DFT results

We ran harmonic transition-state theory on RPBE//rev-vdW-DF2 on Al(N(CH$_{3}$)$_{2}$)(Me-amd)_ad → Al(Me-amd)_ad + N(CH$_{3}$)$_{2}$_ad on an IrAl(110) slab with a mixed Al/Ir top layer (Me-amd: N,N'-dimethylacetamidinate) and found that its log10 k$_{fwd}$ (s⁻¹) at 200 °C is 5.3, its log10 k$_{fwd}$ (s⁻¹) at 300 °C is 6.7, its log10 k$_{fwd}$ (s⁻¹) at 400 °C is 7.7 and its log10 of the reverse rate constant in s⁻¹ at 300 °C, per site at unit coverages is 8.3.

We ran r2SCAN+rVV10 on wurtzite-type GaN with magnesium substituted on 6.25% and tungsten on 2.08% of the cation sites (stress-free, one quasi-random Ga44Mg3WN48 cell, single domain) and found that its clamped-ion piezoelectric stress constant e33 is -0.83 C m⁻², its piezoelectric tensor component e33, internal-displacement contribution is 1.69 C m⁻² and its C33 at fixed internal atomic coordinates is 449 GPa.

When a B atom (bonded to 3 Cl, and to Rh of the surface) of intact adsorbed BCl3 on bare Rh(111) (coverage 1.01 per nm²) is calculated with PBEsol ΔSCF on r2SCAN+rVV10 geometries (remark: its lab check passed, but had no case like this; at best metastable, as a reacted form is lower), the B 1s core-electron binding energy (CEBE) from E$_{F}$ on a scale anchored to one measured line is 191.14 eV.

When the reaction O-H* + AlMe3 → O-AlMe2* + CH4 (AlMe3 = trimethylaluminium) at a full inhibitor layer of acetic acid (bound by AcOH + OH* → C2H3O2* + H2O; 3.4 per nm²), less one molecule per cell, on a-SiO$_{2}$ (4.1 OH/nm²) (1.45 nm² cell, gas at 10 Pa) is calculated with transition-state theory on r2SCAN+rVV10 (remark: not checked against measurements; one patch of a glass that a learned potential made; the slab has a lower form; with estimated vibrations), the activation energy for reaction out of the adsorbed state from the Arrhenius equation at 250 °C is 0.67 eV, the log10 of the prefactor of the reaction from the adsorbed state in s⁻¹ at 250 °C is 13.1, the log10(k/s⁻¹) from the adsorbed state at 250 °C is 6.6, the log10 of the reverse rate constant in s⁻¹ at 250 °C is -5.0, the Arrhenius-form activation energy for release of the gaseous product from the surface at 250 °C is 0.04 eV and the log₁₀ of the Arrhenius prefactor for desorption of the gaseous reaction product, in s⁻¹, at 250 °C is 12.9.

When a nearest-neighbor Y$_{\mathrm{Hf}}$–V$_{\mathrm{O}}$ pair in monoclinic HfO$_{2}$ (charge 0, spin 1/2, on the O site with 3 Hf at a mean 2.08 Å, about C1 symmetry, nucleus: Y with 6 O at 2.14 to 2.29 Å, part of the defect, 4.03 Å from the atom with the most spin) is calculated with HSE (remark: hardly checked against measurements for such a metal; the isotropic part lacks core polarization), the ⁸⁹Y isotropic hyperfine coupling constant is -46.1 MHz and the ⁸⁹Y dipolar hyperfine coupling constant T (A∥ = A$_{iso}$ + 2T) is -4.65 MHz.

When Mo vacancy in amorphous Mo$_{2}$C (mean over sites) is calculated with RPBE on r2SCAN geometries (remark: not checked against measurements; a learned potential made the glass; sites were chosen for an easy hop of the host's atom), the vacancy migration barrier via a neighboring Mo atom is 0.82 eV.

We ran DD-r2SCAN on a H$_{\mathrm{i}}$ center in beta-Si$_{3}$N$_{4}$ (in its lowest form at each charge) (remark: not checked against measurements) and found that its algebraically smallest eigenvalue of P$_{ij}$, the elastic dipole tensor, in the +1 charge state with E$_{F}$ at the valence-band edge (positive if the crystal expands) is 1.6 eV, its intermediate principal value of the elastic dipole tensor (positive = expansive) for charge state +1, Fermi level at the VBM is 4.1 eV and its most positive principal value of the elastic dipole tensor for charge state +1, Fermi level pinned at the VBM (positive for an expansive defect) is 4.1 eV.

When adsorbed CH$_{3}$C on the (10-15) surface of ruthenium (1.35 nm² cell) is calculated with rev-vdW-DF2 (remark: a forced packing, past saturation), the average formation energy per adsorbate with respect to CH$_{4}$ and H$_{2}$ gases, 12.6 adsorbates/nm² is 2.03 eV.